## adsorbed Ta(NH2)I5 species on the N-terminated (10-11) facet of ε-phase TaN
RPBE//rev-vdW-DF2 results
remark: the same calculation in rev-vdW-DF2 missed its lab check; some starts fell apart, so it may be short-lived
formation energy referenced to solid Ta and gas-phase HI, NH3 and H2: -5.57 eV

## aqueous [Au(C6H5N3)(H2O)3]³⁺, square planar, singlet, ligand bound by 1 ring N, protonated at ring N; ligand, in any protonation state: benzotriazole
B3LYP-D4/C-PCM with 12 explicit outer waters results
Au–N(ligand ring) bond length (mean): 1.999 Å
mean gold–oxygen distance for inner-sphere water ligands: 2.004 Å
H-bond count with outer waters (solute as donor): 7
number of hydrogen bonds donated to the solute by outer-shell water molecules: 1

## amorphous Al2O3 with 7.2 OH per nm², reaction O-H* + MoO2Br2 → O-MoO2Br* + HBr, 1.11 nm² cell
r2SCAN+rVV10 results
remark: this method missed its lab check on barriers; includes a surface proton's move; one patch of a glass that a learned potential made; other bonds change too; the slab has a lower form
surface reaction barrier starting from the adsorbed state: 0.71 eV

## fluorine-passivated Si(100)-2×1 surface with one fluorine atom on each dimer atom, etch step F2(g) → F (on a further Si and a further Si) + F (on a further Si), with the surface's Si-Si parted (the first reaction of F2 near the Si-O back bond of (*O)2(*SiF)SiF; O inserted in two of its back bonds), 1.18 nm² cell
rev-vdW-DF2//r2SCAN+rVV10 results
remark: not checked against measurements
pre-reaction adsorption energy (negative = favorable): -0.14 eV
E_rxn (product minus isolated reactants): -5.67 eV

## rutile-type TiO2 with 2 substitutional Sc on the Ti sublattice and 1 vacancy on the O sublattice per 8-formula-unit cell, lowest arrangement found, (110) film clamped to the lattice of MoO2, space group Cm, the ideal rutile cell's axes a ≤ b
PBEsol on r2SCAN+rVV10 geometries results
remark: not checked against measurements; for one orientation of the dopants
mean Z*_aa(O): -2.45 e
mean O BEC along b: -2.39 e
mean cc component of the Born effective charge tensor of O: -2.99 e

## HfO2 (Pca21), interstitial H next to interstitial O, charge +1, at a 3-fold site of O, C1 symmetry, local vibrational mode: the highest of 4, mainly a stretch of O-H
r²SCAN results
remark: the structure may be metastable in r2SCAN
ν_anh(0→1) of the uncoupled mode: 3429 cm-1
first-overtone band position including anharmonicity: 6654 cm-1
anharmonic v = 0 → 1 transition wavenumber on deuteration (H → D): 2533 cm-1
anharmonic isotopic frequency ratio ν_H/ν_D: 1.354
percentage change in wavenumber from harmonic to anharmonic: -5.3 %

## gas-phase reaction CH3N(CH3)CH2CHNCH3 → CH3NCHCH2 + N(CH3)2
a collision-limit estimate on CCSD(T)//PBE0-D3(BJ) with Lindemann falloff results
remark: not checked against measurements
decadic logarithm of the maximum rate coefficient in s⁻¹ at 300 °C in 100 Pa of N2: -5.8

## [RuO(HO2)(O2)(OH)(H2O)]⁰(aq), trigonal bipyramidal, triplet, ligand bound by 2 O, protonated at O; ligand, in any protonation state: peroxide
B3LYP-D4/C-PCM with no outer waters results
remark: a ligand is largely a radical, so the oxidation state is only formal
length of the shortest bond between Ru and the ligand's O: 1.866 Å
longest bond length from Ru to the ligand's O: 2.016 Å
Ru–oxo bond length: 1.689 Å
r(Ru-OH): 1.866 Å
Ru–O distance to the aqua ligand: 2.149 Å

## a-SiO2 with a surface OH coverage of 4.1 per nm², tricarbonyl(trimethylenemethane)ruthenium adsorbed on a full inhibitor layer of pivalic acid (bound by tBuCOOH + OH* → C5H9O2* + H2O; 2.8 per nm²), 1.45 nm² cell
HSE06-D3(BJ)//r2SCAN+rVV10 results
remark: not checked against measurements; one patch of a glass that a learned potential made; the slab has a lower form
molecular ΔE_ads (negative for binding): -0.64 eV

## bare ZrN(100), etch step Cl2(g) → 2 Cl (each on 1 Zr) (Cl2 breaking its Cl-Cl bond), 1.36 nm² cell
rev-vdW-DF2//r2SCAN+rVV10 results
remark: not checked against measurements; its electronic state is in doubt
energy change from the separated reactants to the product: -6.31 eV

## one Mo atom on free-standing monolayer 1T-PtSe2 with one Pt vacancy
rev-vdW-DF2 on r2SCAN+rVV10 geometries results
remark: not checked against measurements; a trap on the path costs more to leave; leaving the opening costs more
permeation barrier through the sheet from the upper side, relative to the adsorption site where the atom lands: 0.15 eV
activation energy for passing through the sheet from below, starting from the landing site: 3.02 eV

## Ti at the Σ11 (332)[1-10] symmetric tilt grain boundary in bcc Mo, one solute atom per 0.93 nm²
GGA-PBEsol results
remark: only its sign in r2SCAN was checked against measurements
Rice-Wang change in cleavage work per impurity atom (negative when embrittling), impurity at its minimum-energy site on either cleaved surface: -0.36 eV